Calculated properties

When the process e⁻ + ZrCl4(PH3) → ZrCl4⁻ + PH3 (DEA, gas phase) is calculated with B2GP-PLYP-D3(BJ)//ωB97X-D3(BJ) (remark: not checked against measurements), the reaction threshold energy from thermochemistry at 0 K is -1.01 eV.

When the gas-phase dissociative ionization e⁻ + phenol → OPh⁺ + H + 2 e⁻ is calculated with CCSD(T)//ωB97X-D3(BJ), the reaction threshold energy from thermochemistry at 0 K is 12.26 eV.

We ran CCSD(T)//ωB97X-D3(BJ) on the electron-induced dipolar dissociation of gaseous IrCl2Br into Cl⁻ and IrClBr⁺ (remark: not checked against measurements; a ground state's spin is unsure) and found that its reaction threshold energy from thermochemistry at 0 K is 8.75 eV.

When the gas-phase dissociative ionization e⁻ + GeH2(CO) → GeH2 + CO⁺ + 2 e⁻ is calculated with CCSD(T)//ωB97X-D3(BJ) (remark: not checked against measurements), the reaction threshold energy from thermochemistry at 0 K is 14.62 eV.

When the gas-phase dissociative ionization e⁻ + AlH(OiPr) → AlH⁺ + OiPr + 2 e⁻ is calculated with B2GP-PLYP-D3(BJ)//ωB97X-D3(BJ) (remark: not checked against measurements), the reaction threshold energy from thermochemistry at 0 K is 11.69 eV.

We ran PBE0-D3(BJ)//ωB97X-D3(BJ) on the gas-phase dissociative ionization e⁻ + Me2C=CH2 → CH3C(CH)CH3 + H⁺ + 2 e⁻ (parent molecule: isobutene) and found that its reaction threshold energy from thermochemistry at 0 K is 18.27 eV.

We ran ωB97M-V//ωB97X-D3(BJ) on the CrO⁺ + F + 2e⁻ channel in electron ionization of gaseous CrOF (remark: not checked against measurements) and found that its reaction threshold energy from thermochemistry at 0 K is 13.61 eV.

When the electron-induced loss of a singly charged chlorine cation from gas-phase CrOCl3 leaving neutral CrOCl2 and 2 free electrons is calculated with CCSD(T)//ωB97X-D3(BJ) (remark: not checked against measurements; some of this molecule's thresholds have a large triples correction), the reaction threshold energy from thermochemistry at 0 K is 15.26 eV.